Calculated properties

With PET-MAD-S 1.6+D3(BJ) (machine-learned potential), we obtain for rubidium hexachlorozirconate [R-3] (+1.2% biaxial strain in the (11-20) plane) a strain-induced change in total energy of 0.513 meV/atom and an average in-plane normal stress (+ tensile, − compressive) of 0.276 GPa. With GFN1-xTB (tight binding), we obtain for B3 beryllium telluride (+1% uniaxial strain along [001]) a strain-induced change in total energy of 0.711 meV/atom and a σ (uniaxial, tension positive) of 1.079 GPa. Calculations on Al2PAs [P3m1] (+3% uniaxial strain along [0001]) with LDA yield a strain-induced change in total energy of 8.595 meV/atom and a σ (uniaxial, tension positive) of 4.361 GPa. With PET-OMAD-S (machine-learned potential), we obtain for Ba5Te3SSe [Cm] (+3.6% shear strain between [001] and [010]) a strain-induced change in total energy of 4.163 meV/atom and a shear stress of 0.977 GPa. Calculations on Zn$_2$LaMg$_2$ [I4/mmm] (-3% biaxial strain in the (110) plane) with HISS+SOC (remark: doubtful) yield a strain-induced change in total energy of 15.74 meV/atom. With vdW-DF3-opt1, we obtain for mercuric molybdate [C2/c] (-1.2% biaxial strain in the (100) plane) a strain-induced change in total energy of 1.288 meV/atom and an average in-plane normal stress (+ tensile, − compressive) of -1.113 GPa. With PET-OMAD-S (machine-learned potential), we obtain for NbTaMg$_4$N$_6$ [Cm] (+1.6% biaxial strain in the (100) plane) a strain-induced change in total energy of 3.659 meV/atom and an average in-plane normal stress (+ tensile, − compressive) of 2.782 GPa. With PBEsol, we obtain for AlB$_3$N$_4$ [P-43m] (-1% uniaxial strain along [110]) a strain-induced change in total energy of 1.366 meV/atom and a σ (uniaxial, tension positive) of -6.178 GPa. With PBEsol+D3(BJ), we obtain for Sb$_2$Se$_2$Te [R-3m] (+4.5% shear strain between [11-20] and [0001]) a strain-induced change in total energy of 8.217 meV/atom and a shear stress of 2.155 GPa. Calculations on BiMgO$_3$ [R-3] (+2% biaxial strain in the (10-10) plane, other dimensions held) with LDA yield a strain-induced change in total energy of 8.931 meV/atom and an average in-plane normal stress (+ tensile, − compressive) of 5.097 GPa. With PBEsol, we obtain for Al$_3$GaN$_2$P$_2$ [P3m1] (+3% biaxial strain in the (0001) plane) a strain-induced change in total energy of 16.23 meV/atom and an average in-plane normal stress (+ tensile, − compressive) of 5.335 GPa. With r2SCAN+rVV10, we obtain for monoclinic WO3 [P21/c] (-1% uniaxial strain along [100]) a strain-induced change in total energy of -2.340 meV/atom and a σ (uniaxial, tension positive) of -0.405 GPa. With PBEsol, we obtain for LiO [P-62m] (+3% uniaxial strain along [1-100]) a strain-induced change in total energy of 2.969 meV/atom and a σ (uniaxial, tension positive) of 4.420 GPa. With PBEsol, we obtain for AgCu2PS4 [Pmn21] (+1.6% uniaxial strain along [010]) a strain-induced change in total energy of 1.116 meV/atom and a σ (uniaxial, tension positive) of 1.257 GPa. Calculations on GeSi2 [I41/amd] (+2.4% biaxial strain in the (001) plane) with PET-OMat-S (machine-learned potential) yield a strain-induced change in total energy of 10.76 meV/atom and an average in-plane normal stress (+ tensile, − compressive) of 3.284 GPa. Calculations on CdMgTeS [Pm] (+3.6% shear strain between [001] and [010]) with PBEsol yield a strain-induced change in total energy of 1.322 meV/atom and a shear stress of 0.415 GPa. With r²SCAN, we obtain for Cu3Au-type SnPd$_3$ (+3.6% biaxial strain in the (001) plane, other dimensions held) a strain-induced change in total energy of 41.55 meV/atom and an average in-plane normal stress (+ tensile, − compressive) of 10.48 GPa. With TM, we obtain for wurtzite carborundum (+4.5% shear strain between [1-100] and [11-20]) a strain-induced change in total energy of 12.81 meV/atom and a shear stress of 8.886 GPa. With PET-OMat-S (machine-learned potential), we obtain for Bi$_4$Sr$_3$BaCs$_4$ [I-42m] (-1.6% biaxial strain in the (001) plane) a strain-induced change in total energy of 1.775 meV/atom and an average in-plane normal stress (+ tensile, − compressive) of -0.349 GPa. Calculations on barium carbonate [R3m] (+1% biaxial strain in the (0001) plane, other dimensions held) with r2SCAN+rVV10 (remark: doubtful: it relaxed to a cell whose proportions differ from the given one's by over 8%) yield a strain-induced change in total energy of 1.086 meV/atom and an average in-plane normal stress (+ tensile, − compressive) of 1.776 GPa. Calculations on LiNbO3-type zinc metatitanate (-3% biaxial strain in the (0001) plane) with r²SCAN yield a strain-induced change in total energy of 23.92 meV/atom and an average in-plane normal stress (+ tensile, − compressive) of -12.67 GPa. Calculations on stannic sulfide [R-3m] (-0.8% biaxial strain in the (0001) plane) with rev-vdW-DF2 yield a strain-induced change in total energy of 1.269 meV/atom and an average in-plane normal stress (+ tensile, − compressive) of -1.108 GPa. With r2SCAN+SOC, we obtain for Ag2TlBiCl6 [R3] (+3% biaxial strain in the (0001) plane) a strain-induced change in total energy of 4.104 meV/atom and an average in-plane normal stress (+ tensile, − compressive) of 0.794 GPa. With PET-OMAD-S (machine-learned potential), we obtain for SiSn [P-6m2] (+2% biaxial strain in the (0001) plane) a strain-induced change in total energy of 8.020 meV/atom and an average in-plane normal stress (+ tensile, − compressive) of 2.299 GPa. Calculations on PbGa$_2$Br$_6$ [R3] (-1.5% biaxial strain in the (0001) plane) with r2SCAN+D3(BJ) yield a strain-induced change in total energy of 1.264 meV/atom and an average in-plane normal stress (+ tensile, − compressive) of -0.426 GPa. With LDA, we obtain for rock-salt tin monotelluride [Fm-3m] (+2% biaxial strain in the (111) plane, other dimensions held) a strain-induced change in total energy of 8.098 meV/atom and an average in-plane normal stress (+ tensile, − compressive) of 2.037 GPa. Calculations on Mg2CdZnO4 [P-4m2] (+0.5% uniaxial strain along [001]) with BLYP yield a strain-induced change in total energy of 0.044 meV/atom and a σ (uniaxial, tension positive) of 0.276 GPa. With r²SCAN, we obtain for TaLi$_7$O$_6$ [R3] (-2.4% uniaxial strain along [0001]) a strain-induced change in total energy of 2.622 meV/atom and a σ (uniaxial, tension positive) of -3.795 GPa. Calculations on GeBi2SeTe3 [R3m] (+1.2% biaxial strain in the (11-20) plane) with rVV10 yield a strain-induced change in total energy of 1.884 meV/atom and an average in-plane normal stress (+ tensile, − compressive) of 0.750 GPa. With PBEsol, we obtain for CuAuF$_6$ [R-3] (+1.5% shear strain between [0001] and [11-20]) a strain-induced change in total energy of 0.246 meV/atom and a shear stress of 0.374 GPa. With AM05, we obtain for B3 beryllium selenide (+1.2% biaxial strain in the (111) plane) a strain-induced change in total energy of 2.767 meV/atom and an average in-plane normal stress (+ tensile, − compressive) of 2.128 GPa. With optPBE-vdW, we obtain for spinel dimagnesium silicate (-3.6% biaxial strain in the (001) plane, other dimensions held) a strain-induced change in total energy of 37.81 meV/atom and an average in-plane normal stress (+ tensile, − compressive) of -18.57 GPa.